Calculated properties

the homogeneous gas reaction in which SiH2(CH3)2 and AlH3 swap ligands to yield SiH3CH3 and AlH2(CH3) was studied in transition-state theory with Eckart tunneling on PBE0-D3(BJ)//ωB97X-D3(BJ) (remark: not checked against measurements), where its log10 k at 100 °C (high-pressure limit, k in cm³ molecule⁻¹ s⁻¹) equals -23.7, its log10 k at 200 °C (high-pressure limit, k in cm³ molecule⁻¹ s⁻¹) equals -21.5, its log10 k at 300 °C (high-pressure limit, k in cm³ molecule⁻¹ s⁻¹) equals -20.1 and its log10 k at 400 °C (high-pressure limit, k in cm³ molecule⁻¹ s⁻¹) equals -19.1.
Within transition-state theory with Eckart tunneling on ωB97M-V//ωB97X-D3(BJ), the gas-phase ligand exchange SiH(N(CH3)2)3 + Zn(C2H5)2 → Si(CH2CH3)(N(CH3)2)3 + ZnH(C2H5) (remark: not checked against measurements) is found to have a log10 k at 100 °C (high-pressure limit, k in cm³ molecule⁻¹ s⁻¹) of -31.4, a log10 k at 200 °C (high-pressure limit, k in cm³ molecule⁻¹ s⁻¹) of -28.4, a log10 k at 300 °C (high-pressure limit, k in cm³ molecule⁻¹ s⁻¹) of -26.4 and a log10 k at 400 °C (high-pressure limit, k in cm³ molecule⁻¹ s⁻¹) of -25.0.
the gas-phase addition step Mo((CH3)3CN)2(N(CH3)2)2 + N2H4 → Mo((CH3)3CNH)((CH3)3CN)(N(CH3)2)2(NH2NH) was studied in transition-state theory with Eckart tunneling on PW6B95-D3(BJ)//ωB97X-D3(BJ) (remark: not checked against measurements; may be far slower at low pressure), where its log10 k at 100 °C (high-pressure limit, k in cm³ molecule⁻¹ s⁻¹) equals -29.8, its log10 k at 200 °C (high-pressure limit, k in cm³ molecule⁻¹ s⁻¹) equals -27.0, its log10 k at 300 °C (high-pressure limit, k in cm³ molecule⁻¹ s⁻¹) equals -25.0 and its log10 k at 400 °C (high-pressure limit, k in cm³ molecule⁻¹ s⁻¹) equals -23.5.
Within transition-state theory with Eckart tunneling on ωB97M-V//ωB97X-D3(BJ), the gas-phase protolysis Sc(Me-amd)Cp2 + CH3OH → Sc(Me-amd)(CH3O)Cp + CpH (Me-amd: N,N'-dimethylacetamidinate) (remark: this method missed its lab check on rates) is found to have a log10 k at 100 °C (high-pressure limit, k in cm³ molecule⁻¹ s⁻¹) of -21.2, a log10 k at 200 °C (high-pressure limit, k in cm³ molecule⁻¹ s⁻¹) of -20.0, a log10 k at 300 °C (high-pressure limit, k in cm³ molecule⁻¹ s⁻¹) of -19.1 and a log10 k at 400 °C (high-pressure limit, k in cm³ molecule⁻¹ s⁻¹) of -18.5.
Within transition-state theory with Eckart tunneling on PW6B95-D3(BJ)//ωB97X-D3(BJ), the gas-phase oxidative addition Rh(EtCp)(CO) + CH3OH → RhH(CH3O)(EtCp)(CO) (remark: the same calculation in ωB97M-V missed its lab check on rates; may be far slower at low pressure) is found to have a log10 k at 100 °C (high-pressure limit, k in cm³ molecule⁻¹ s⁻¹) of -16.9, a log10 k at 200 °C (high-pressure limit, k in cm³ molecule⁻¹ s⁻¹) of -16.6, a log10 k at 300 °C (high-pressure limit, k in cm³ molecule⁻¹ s⁻¹) of -16.4 and a log10 k at 400 °C (high-pressure limit, k in cm³ molecule⁻¹ s⁻¹) of -16.2.
the gas-phase oxidative addition Ir(CH2CHCH2)(CO)2 + CH3CH2I → Ir(CH2CHCH2)(C2H5)I(CO)2 was studied in transition-state theory with Eckart tunneling on PW6B95-D3(BJ)//ωB97X-D3(BJ) (remark: the same calculation in ωB97M-V missed its lab check on rates; may be far slower at low pressure; backside and radical paths weren't searched), where its log10 k at 100 °C (high-pressure limit, k in cm³ molecule⁻¹ s⁻¹) equals -34.4, its log10 k at 200 °C (high-pressure limit, k in cm³ molecule⁻¹ s⁻¹) equals -30.3, its log10 k at 300 °C (high-pressure limit, k in cm³ molecule⁻¹ s⁻¹) equals -27.7 and its log10 k at 400 °C (high-pressure limit, k in cm³ molecule⁻¹ s⁻¹) equals -25.8.
Within transition-state theory with Eckart tunneling on PW6B95-D3(BJ)//ωB97X-D3(BJ), the homogeneous gas reaction in which NiCl2 and GeH4 swap ligands to yield NiHCl and GeH3Cl (remark: not checked against measurements) is found to have a log10 k at 100 °C (high-pressure limit, k in cm³ molecule⁻¹ s⁻¹) of -21.1, a log10 k at 200 °C (high-pressure limit, k in cm³ molecule⁻¹ s⁻¹) of -19.1, a log10 k at 300 °C (high-pressure limit, k in cm³ molecule⁻¹ s⁻¹) of -17.8 and a log10 k at 400 °C (high-pressure limit, k in cm³ molecule⁻¹ s⁻¹) of -16.8.
the homogeneous gas reaction in which SiH(CH3)3 and GeH4 swap ligands to yield SiH2(CH3)2 and GeH3CH3 was studied in transition-state theory with Eckart tunneling on PBE0-D3(BJ)//ωB97X-D3(BJ) (remark: not checked against measurements), where its log10 k at 100 °C (high-pressure limit, k in cm³ molecule⁻¹ s⁻¹) equals -57.1, its log10 k at 200 °C (high-pressure limit, k in cm³ molecule⁻¹ s⁻¹) equals -47.9, its log10 k at 300 °C (high-pressure limit, k in cm³ molecule⁻¹ s⁻¹) equals -41.8 and its log10 k at 400 °C (high-pressure limit, k in cm³ molecule⁻¹ s⁻¹) equals -37.6.
Within transition-state theory with Eckart tunneling on PBE0-D3(BJ)//ωB97X-D3(BJ), the gas-phase protolysis PtCl2(CO)2 + CH3CH2OH → Pt(CH3CH2O)Cl(CO)2 + HCl (remark: the same calculation in ωB97M-V missed its lab check on rates) is found to have a log10 k at 100 °C (high-pressure limit, k in cm³ molecule⁻¹ s⁻¹) of -28.3, a log10 k at 200 °C (high-pressure limit, k in cm³ molecule⁻¹ s⁻¹) of -25.5, a log10 k at 300 °C (high-pressure limit, k in cm³ molecule⁻¹ s⁻¹) of -23.7 and a log10 k at 400 °C (high-pressure limit, k in cm³ molecule⁻¹ s⁻¹) of -22.4.
Within transition-state theory with Eckart tunneling on ωB97M-V//ωB97X-D3(BJ), the gas-phase abstraction from the antimony complex Sb(N(CH3)2)3 by H, yielding Sb(CH3NCH2)(N(CH3)2)2 and H2 is found to have a log10 k at 100 °C (high-pressure limit, k in cm³ molecule⁻¹ s⁻¹) of -12.0, a log10 k at 200 °C (high-pressure limit, k in cm³ molecule⁻¹ s⁻¹) of -11.7, a log10 k at 300 °C (high-pressure limit, k in cm³ molecule⁻¹ s⁻¹) of -11.5 and a log10 k at 400 °C (high-pressure limit, k in cm³ molecule⁻¹ s⁻¹) of -11.3.
the gas-phase oxygen transfer Co(CH2CHCH2)(CO)2 + N2O → CoO(CH2CHCH2)(CO)2 + N2 was studied in transition-state theory with Eckart tunneling on PBE0-D3(BJ)//ωB97X-D3(BJ) (remark: the same calculation in ωB97M-V missed its lab check on rates; needs a change of spin, so may be far slower; another path, which needs no crossing of spins, may set the rate; a far lower saddle may exist), where its log10 k_HPL (triplet pathway, T = 100 °C, k in cm³/molecule/s) equals -30.1, its log10 k_HPL (triplet pathway, T = 200 °C, k in cm³/molecule/s) equals -26.4, its log10 k_HPL (triplet pathway, T = 300 °C, k in cm³/molecule/s) equals -23.9 and its log10 k_HPL (triplet pathway, T = 400 °C, k in cm³/molecule/s) equals -22.1.
the gas-phase oxidative addition IrCl3 + N2H4 → Ir(NH2)2Cl3 was studied in transition-state theory with Eckart tunneling on PBE0-D3(BJ)//ωB97X-D3(BJ) (remark: the same calculation in ωB97M-V missed its lab check on rates; needs a change of spin, so may be far slower; overstated, as the saddle lies below the reactants; may be far slower at low pressure; strong spin-orbit coupling is left out), where its log10 k_HPL (triplet pathway, T = 100 °C, k in cm³/molecule/s) equals -10.0, its log10 k_HPL (triplet pathway, T = 200 °C, k in cm³/molecule/s) equals -10.9, its log10 k_HPL (triplet pathway, T = 300 °C, k in cm³/molecule/s) equals -11.6 and its log10 k_HPL (triplet pathway, T = 400 °C, k in cm³/molecule/s) equals -12.0.
Within transition-state theory with Eckart tunneling on r²SCAN-D4//ωB97X-D3(BJ), the gas-phase reaction MoH2Cp2 + cyclo[CH2SiH2CH2SiH2] → MoH(CH2SiH2CH2SiH3)Cp2 (second reactant: a molecular model of a carbosilane ring of two Si; surface modeled: a low-k organosilicate) (remark: not checked against measurements) is found to have a log10 k at 100 °C (high-pressure limit, k in cm³ molecule⁻¹ s⁻¹) of -47.3, a log10 k at 200 °C (high-pressure limit, k in cm³ molecule⁻¹ s⁻¹) of -40.3, a log10 k at 300 °C (high-pressure limit, k in cm³ molecule⁻¹ s⁻¹) of -35.8 and a log10 k at 400 °C (high-pressure limit, k in cm³ molecule⁻¹ s⁻¹) of -32.6.
the protonolysis reaction B(CH3)3(g) + CH3CH2OH(g) → B(CH3)2(OCH2CH3)(g) + CH4(g) was studied in transition-state theory with Eckart tunneling on PW6B95-D3(BJ)//ωB97X-D3(BJ) (remark: the same calculation in ωB97M-V missed its lab check on rates), where its log10 k at 100 °C (high-pressure limit, k in cm³ molecule⁻¹ s⁻¹) equals -26.1, its log10 k at 200 °C (high-pressure limit, k in cm³ molecule⁻¹ s⁻¹) equals -23.9, its log10 k at 300 °C (high-pressure limit, k in cm³ molecule⁻¹ s⁻¹) equals -22.3 and its log10 k at 400 °C (high-pressure limit, k in cm³ molecule⁻¹ s⁻¹) equals -21.1.
the protonolysis reaction Rh(CH2CHCH2)(CO)2(g) + HBr(g) → RhBr(CO)2(g) + CH3CHCH2(g) was studied in transition-state theory with Eckart tunneling on CCSD(T)//ωB97X-D3(BJ) (remark: the same calculation in ωB97M-V missed its lab check on rates; its basis overbinds saddles with such heavy atoms, so the barrier is probably too low), where its log10 k at 100 °C (high-pressure limit, k in cm³ molecule⁻¹ s⁻¹) equals -19.5, its log10 k at 200 °C (high-pressure limit, k in cm³ molecule⁻¹ s⁻¹) equals -18.3, its log10 k at 300 °C (high-pressure limit, k in cm³ molecule⁻¹ s⁻¹) equals -17.5 and its log10 k at 400 °C (high-pressure limit, k in cm³ molecule⁻¹ s⁻¹) equals -16.8.
the homogeneous gas-phase reaction of the Mo(N(CH3)2)4 precursor with SiH2Cl2 (silylated product Mo(N(CH3)2)3(SiHCl2), byproduct HN(CH3)2) was studied in transition-state theory with Eckart tunneling on PBE0-D3(BJ)//ωB97X-D3(BJ) (remark: not checked against measurements; part of the path wasn't followed, so the barrier may be higher), where its log10 k at 100 °C (high-pressure limit, k in cm³ molecule⁻¹ s⁻¹) equals -26.9, its log10 k at 200 °C (high-pressure limit, k in cm³ molecule⁻¹ s⁻¹) equals -24.4, its log10 k at 300 °C (high-pressure limit, k in cm³ molecule⁻¹ s⁻¹) equals -22.7 and its log10 k at 400 °C (high-pressure limit, k in cm³ molecule⁻¹ s⁻¹) equals -21.5.
the gas-phase protolysis Ir(EtCp)(CO)2 + HI → IrI(CO)2 + EtCpH (EtCpH: 1-ethylcyclopentadiene) was studied in transition-state theory with Eckart tunneling on PBE0-D3(BJ)//ωB97X-D3(BJ) (remark: the same calculation in ωB97M-V missed its lab check on rates), where its log10 k at 100 °C (high-pressure limit, k in cm³ molecule⁻¹ s⁻¹) equals -25.1, its log10 k at 200 °C (high-pressure limit, k in cm³ molecule⁻¹ s⁻¹) equals -22.8, its log10 k at 300 °C (high-pressure limit, k in cm³ molecule⁻¹ s⁻¹) equals -21.2 and its log10 k at 400 °C (high-pressure limit, k in cm³ molecule⁻¹ s⁻¹) equals -20.1.
Within transition-state theory with Eckart tunneling on PBE0-D3(BJ)//ωB97X-D3(BJ), the gas-phase abstraction Co(Me-amd)2 + H → Co(CH3NC(CH2)NCH3)(Me-amd) + H2 (Me-amd: N,N'-dimethylacetamidinate) (remark: not checked against measurements) is found to have a log10 k at 100 °C (high-pressure limit, k in cm³ molecule⁻¹ s⁻¹) of -13.5, a log10 k at 200 °C (high-pressure limit, k in cm³ molecule⁻¹ s⁻¹) of -12.9, a log10 k at 300 °C (high-pressure limit, k in cm³ molecule⁻¹ s⁻¹) of -12.5 and a log10 k at 400 °C (high-pressure limit, k in cm³ molecule⁻¹ s⁻¹) of -12.2.
the gas-phase ligand exchange Rh(C2H4)2(acac) + SiH2Cl2 → Rh(C2H4)2Cl + SiH2ClOC(CH3)(CHC(CH3)(O)) (acac: acetylacetonate) was studied in transition-state theory with Eckart tunneling on PBE0-D3(BJ)//ωB97X-D3(BJ) (remark: not checked against measurements), where its log10 k at 100 °C (high-pressure limit, k in cm³ molecule⁻¹ s⁻¹) equals -24.2, its log10 k at 200 °C (high-pressure limit, k in cm³ molecule⁻¹ s⁻¹) equals -22.4, its log10 k at 300 °C (high-pressure limit, k in cm³ molecule⁻¹ s⁻¹) equals -21.1 and its log10 k at 400 °C (high-pressure limit, k in cm³ molecule⁻¹ s⁻¹) equals -20.2.
the protonolysis reaction WCl5F(g) + HF(g) → WCl4F2(g) + HCl(g) was studied in transition-state theory with Eckart tunneling on r²SCAN-D4//ωB97X-D3(BJ) (remark: the same calculation in ωB97M-V missed its lab check on rates), where its log10 k at 100 °C (high-pressure limit, k in cm³ molecule⁻¹ s⁻¹) equals -22.6, its log10 k at 200 °C (high-pressure limit, k in cm³ molecule⁻¹ s⁻¹) equals -20.6, its log10 k at 300 °C (high-pressure limit, k in cm³ molecule⁻¹ s⁻¹) equals -19.3 and its log10 k at 400 °C (high-pressure limit, k in cm³ molecule⁻¹ s⁻¹) equals -18.3.
Within transition-state theory with Eckart tunneling on ωB97M-V//ωB97X-D3(BJ), the protonolysis reaction Ta(OH)3Cl2(g) + H2O(g) → Ta(OH)4Cl(g) + HCl(g) (remark: this method missed its lab check on rates) is found to have a log10 k at 100 °C (high-pressure limit, k in cm³ molecule⁻¹ s⁻¹) of -14.5, a log10 k at 200 °C (high-pressure limit, k in cm³ molecule⁻¹ s⁻¹) of -14.2, a log10 k at 300 °C (high-pressure limit, k in cm³ molecule⁻¹ s⁻¹) of -14.1 and a log10 k at 400 °C (high-pressure limit, k in cm³ molecule⁻¹ s⁻¹) of -13.9.
Within transition-state theory with Eckart tunneling on PBE0-D3(BJ)//ωB97X-D3(BJ), the gas-phase silylation Co(tmeda)Cl2 + SiH2Cl2 → Co(SiHCl2)(tmeda)Cl + HCl (tmeda: tetramethylethylenediamine) (remark: not checked against measurements) is found to have a log10 k at 100 °C (high-pressure limit, k in cm³ molecule⁻¹ s⁻¹) of -32.7, a log10 k at 200 °C (high-pressure limit, k in cm³ molecule⁻¹ s⁻¹) of -29.1, a log10 k at 300 °C (high-pressure limit, k in cm³ molecule⁻¹ s⁻¹) of -26.7 and a log10 k at 400 °C (high-pressure limit, k in cm³ molecule⁻¹ s⁻¹) of -25.0.
the gas-phase protolysis SiHCl2I + HI → SiCl2I2 + H2 was studied in transition-state theory with Eckart tunneling on r²SCAN-D4//ωB97X-D3(BJ) (remark: the same calculation in ωB97M-V missed its lab check on rates), where its log10 k at 100 °C (high-pressure limit, k in cm³ molecule⁻¹ s⁻¹) equals -35.9, its log10 k at 200 °C (high-pressure limit, k in cm³ molecule⁻¹ s⁻¹) equals -31.2, its log10 k at 300 °C (high-pressure limit, k in cm³ molecule⁻¹ s⁻¹) equals -28.0 and its log10 k at 400 °C (high-pressure limit, k in cm³ molecule⁻¹ s⁻¹) equals -25.8.
Within transition-state theory with Eckart tunneling on ωB97M-V//ωB97X-D3(BJ), the homogeneous gas reaction in which SnCl4 and GeH4 swap ligands to yield SnHCl3 and GeH3Cl (remark: not checked against measurements) is found to have a log10 k at 100 °C (high-pressure limit, k in cm³ molecule⁻¹ s⁻¹) of -33.3, a log10 k at 200 °C (high-pressure limit, k in cm³ molecule⁻¹ s⁻¹) of -28.9, a log10 k at 300 °C (high-pressure limit, k in cm³ molecule⁻¹ s⁻¹) of -26.0 and a log10 k at 400 °C (high-pressure limit, k in cm³ molecule⁻¹ s⁻¹) of -24.0.